Calculated properties

Calculations on the reaction Si-O + HBr → Si-Br + H-O of one molecule with one Si-O bond in bond-switching model of amorphous SiO2 at normal density (at one 1.6 Å bond picked as typical, with the attacked Si bonded to 4 O, and the leaving O to 2 Si at an angle of 147° to the bond) with PBE0-D3(BJ) on r²SCAN+rVV10 geometries (remark: the same calculation in r2SCAN+rVV10 missed its lab check on reaction energies; the glass is a bond-switching model; the attacked bond doesn't fully break) yield a reaction energy relative to the gas-phase molecule and the pristine glass (negative = exothermic) of 1.46 eV.
With LC-ωPBE-D3(BJ)/SMD//B3LYP-D4, we obtain for the wet-etch step in which HF and H3O⁺ in water jointly break the Si-N bond of the SiBN cluster model SiF3-NHBH2 (3 further explicit waters, etchant at 1 mol/L, its parts already together, associative path) (remark: this method missed its lab check) a ΔG of the reactant complex vs. separated reactants (25 °C) of 29.6 kJ/mol, a Gibbs free energy of the first transition state (Si-F bond formation and H transfer) relative to the separated reactants at 25 °C of 44.2 kJ/mol, a relative Gibbs energy of intermediate 1 (adduct, 25 °C, separated reactants = 0) of 37.3 kJ/mol, a ΔG of TS2 vs. separated reactants (H transfer, 25 °C) of 59.7 kJ/mol, a relative free energy at 25 °C of the adduct formed as the second intermediate, with the sum of the isolated reactants set to zero of 17.0 kJ/mol and a relative free energy of the product complex (PC) at 25 °C, with the sum of the isolated reactants set to zero of -20.4 kJ/mol.
With HISS, we obtain for P on O's site in β-Ga2O3 (C2/m) (on the O site with 3 Ga neighbours at a mean 1.91 Å, net spin 1 μB at charge +2 and 0 μB at charge +1, in a metastable form at charge +1) (remark: one charge is never the lowest (negative U); such values missed their lab check) a photon energy of vertical emission on electron capture at charge +2, if radiative of 1.30 eV and a vertical defect-to-conduction-band transition energy, initial charge +1 of 3.93 eV.
Calculations on a surface O atom (bonded to H and Al, and to Mo of the adsorbate; donating an H bond to O; level with the adsorbate-free surface's top heavy atom; one of 2 alike) beside intact adsorbed MoO2Cl2 on AlN(10-10), with one OH on each top Al and one H on each top N (coverage 1.08 per nm²) with PBEsol ΔSCF on r²SCAN+rVV10 geometries (remark: its lab check passed, but had no case like this; the surface is metastable, as it has a lower form) yield an O 1s core-level binding energy (CLBE, from the surface's pre-adsorption vacuum level, aligned to one measured peak) of 536.75 eV.
Calculations on gaseous Li(dmae) (name: (2-dimethylaminoethoxo)lithium) with G0W0@ωB97X-D3(BJ)//ωB97X-D3(BJ) (remark: not checked against measurements) yield a binding energy of occupied level 14 counted down from the HOMO, degenerate levels counted once of 23.3 eV, a binding energy of occupied level 15 counted down from the HOMO, degenerate levels counted once of 27.7 eV and a binding energy of occupied level 16 counted down from the HOMO, degenerate levels counted once of 29.1 eV.
With DLPNO-CCSD(T)/CBS//B3LYP-D4 plus ωB97M-V/SMD solvation, we obtain for the aqueous-phase Si-O bond-breaking reaction between the HF2⁻ anion and Si(OH)3-OH (2 further explicit waters, etchant at 1 mol/L, associative path) (remark: this method missed its lab check) a ΔG of the reactant complex vs. separated reactants (25 °C) of 4.0 kJ/mol, a ΔG_TS1 relative to the sum of the isolated reactants (Si–F bond making, T = 25 °C) of 43.1 kJ/mol, a ΔG(separated reactants → intermediate adduct) at 25 °C of 24.2 kJ/mol, a G(TS2) − G(separated reactants) for Si–O bond breaking with H transfer at 25 °C of 42.6 kJ/mol and a relative free energy of the product complex (PC) at 25 °C, with the sum of the isolated reactants set to zero of -6.8 kJ/mol.
Calculations on a 4-layer stack of BN in Ab Bc Ca Ab stacking (sites lettered from the bottom, anions in capitals) with optB86b-vdW (remark: not checked against measurements; this method probably binds layers somewhat too strongly) yield an interlayer binding energy per van der Waals gap of 25.32 meV/Å^2.
With transition-state theory on r²SCAN+rVV10, we obtain for the reaction O-H* + Al(acac)3 → O-Al(acac)2* + Hacac (first ligand exchange) on hydroxylated α-Al2O3(0001) slab carrying 15.3 bridging OH groups per square nanometre (1.37 nm² cell) (remark: this method missed its lab check on barriers; a higher saddle may lie on the way; crowded by its periodic images; other bonds change too; the products lie above the transition state) a log10 k for the surface reaction of the adsorbed reactant (k in s⁻¹, 100 °C) of 1.4, a log10 k for the surface reaction of the adsorbed reactant (k in s⁻¹, 200 °C) of 3.8, a log10 k for the surface reaction of the adsorbed reactant (k in s⁻¹, 300 °C) of 5.4 and a log10 k for the surface reaction of the adsorbed reactant (k in s⁻¹, 400 °C) of 6.5.